First-principles data

[DFT-HSE06] rock-salt ZrN, -1.2% [001] uniaxial strain: electronic DOS in a window of about ±0.2 eV centered on the Fermi energy = 0.274 states/eV per atom, ⟨vF⟩ = 12.08 10⁵ m/s, strain energy Es = 3.279 meV atom⁻¹, uniaxial stress σ (positive in tension) = -7.350 GPa
[DFT-HSE06] YRh3B2 in P6/mmm: calculated VBM–CBM gap = 0.00 eV
[DFT-HSE06] Ga2Al2N3Sb in C2 (remark: doubtful): calculated direct band gap = 0.549 eV
[SCAN+rVV10] NbP2 in C2/m, -1% biaxial strain parallel to (001): calculated VBM–CBM gap = 0.00 eV
[DFT-PBEsol] ZrGaGe2 in I4/mmm: electronic DOS in a window of about ±0.2 eV centered on the Fermi energy = 0.545 states/eV per atom, ⟨vF⟩ = 4.752 10⁵ m/s
[DFT-HSE06] Nb2Pd in P4/nmm: electronic DOS in a window of about ±0.2 eV centered on the Fermi energy = 0.648 states/eV per atom
[DFT-PBEsol] Cd3SbBr2Cl in Pm: calculated VBM–CBM gap = 0.53 eV
[WC] MgIn2Se4 in I-42m: formation energy from the elements = -0.71 eV per atom
[DFT-PBEsol] Pt5GaP in P4/mmm (remark: without LO-TO splitting): top zone-centre optical mode = 362 cm^-1
[r²SCAN+D3(BJ)-ATM] Y2In2Se3S3 in Cm: V/N = 27.2 Å^3/atom
[GFN1-xTB (tight binding)] rutile RuO2, -0.75% biaxial strain parallel to (001): lowest zone-center optical phonon frequency (negative if imaginary) = 155.3 cm^-1
[DFT-r2SCAN] InGaN2 in R3m: lowest zone-center optical phonon frequency (negative if imaginary) = 64.13 cm^-1
[DFT-r2SCAN] Ga4P3As in P3m1, -1% biaxial strain in the (11-20) plane: calculated VBM–CBM gap = 1.30 eV; vs experiment: GaP0.75As0.25 (alloy, F-43m): band gap = 2.12 eV (300 K, indirect, single-crystal epitaxial film, optical measurement)
[DFT-PBEsol] Pd2AgSn2 in P-3m1: electronic DOS in a window of about ±0.2 eV centered on the Fermi energy = 0.304 states/eV per atom
[DFT-PBEsol] Ba2Ga2TaNbO10 in P-1, -1.2% biaxial strain in the (001) plane: lowest zone-center optical phonon frequency (negative if imaginary) = 53.11 cm^-1, direction-averaged optical dielectric constant = 4.550, polarization-averaged long-wavelength refractive index = 2.133
[WC] Cs2ZnF5 in P4/mmm, (001) plane strained biaxially by +2%, remaining dimensions unchanged (remark: doubtful: the average over energy may be far from the value at the Fermi level itself, and can even change the other way): electronic DOS in a window of about ±0.2 eV centered on the Fermi energy = 0.885 states/eV per atom
[HSE12] ScMoV4 in F-43m: calculated VBM–CBM gap = 0.00 eV
[r²SCAN+SOC] BaSr2ZrAl2O9 in P-3m1, +1% biaxial strain parallel to (0001): V/N = 12.5 Å^3/atom
[DFT-PBEsol] TaAu in P4/nmm (remark: without LO-TO splitting): top zone-centre optical mode = 183 cm^-1
[DFT (LDA)] SrMg5Bi4 in P-3m1 (remark: doubtful: the gap is so narrow that the bands may be crossed or inverted): calculated VBM–CBM gap = 0.14 eV
[DFT-r2SCAN] Cu2Pb3GeAs6 in P1: electronic DOS in a window of about ±0.4 eV centered on the Fermi energy = 0.210 states/eV per atom, highest Γ-point phonon frequency of the simulation cell = 238.0 cm^-1, alloy formation enthalpy from the Cc parent compounds CuGe2As3 and CuPb2As3 = 12.72 meV atom⁻¹
[DFT-PBEsol] Al4GeAs2Se in I-42m: calculated VBM–CBM gap = 1.15 eV
[LC-ωPBE] SnSi2Ge3 in Cm, +2% biaxial strain in the (001) plane, other dimensions held: calculated direct band gap = 5.320 eV
[DFT-PBEsol] TaNb2Si2 in P4/mbm: ρph(300 K) in the ab plane = 38.36 μΩ cm, c-axis resistivity due to electron-phonon scattering at 300 K = 78.77 μΩ cm, EPC constant λ = 0.734, electron mean free path at 300 K = 3.023 nm